First-principles data

tetragonal Pt$_4$AgZn$_5$ intermetallic (P4/mmm, tetragonal), neutral vacancy on the Pt sublattice (site 2 of 2), 40-atom simulation cell, with respect to the elemental phases / DFT-r2SCAN / defect formation enthalpy ΔH$_f$: 1.34 eV
triclinic InSbSTe$_2$ (P1, triclinic), neutral vacancy on the Te sublattice (site 2 of 4), 30-atom simulation cell, with respect to the elemental phases / HSE06+D3(BJ) (remark: doubtful: it includes the strain energy of another functional's geometry) / defect formation enthalpy ΔH$_f$: 1.37 eV
trigonal Pt$_5$Se$_9$Te (P3m1, trigonal), neutral Se-on-Pt antisite defect (site 3 of 5), 60-atom simulation cell, with respect to the elemental phases / HSE06+D3(BJ) (remark: doubtful: it includes the strain energy of another functional's geometry) / defect formation enthalpy ΔH$_f$: 2.05 eV
triclinic cesium lithium titanium oxide (Cs$_2$Li$_2$TiO$_4$) (P$\bar{1}$, triclinic), neutral vacancy on the Li sublattice (4-fold site), 36-atom simulation cell, with respect to the elemental phases / SevenNet-l3i5 (machine-learned potential) / defect formation enthalpy ΔH$_f$: 3.14 eV